Simulation summary

compound, symmetry, theory, remark, result
MnCo5Al6, Cmmm, r2SCAN, doubtful, atomic volume 11.8 Å³/atom
Mg2Ti2Ir2InAl, "P-4m2, #115", PBEsol, doubtful: two programs disagree under PBEsol, m_e* 1.67 m0